Calculated properties

formula, system, method, remark, shortest edge of the pseudocubic cell [Å], middle edge of the pseudocubic cell [Å], longest edge of the pseudocubic cell [Å]
"Ti-doped m-HfO2 (P21/c), 6.25 cat% Ti", "coherent with the (111) plane of the polar phase at -2% biaxial strain, in its own most stable orientation, one SQS supercell (Hf30Ti2O64)", PBEsol, not checked against measurements; the monoclinic phase is strongly distorted, 5.007, 5.123, 5.333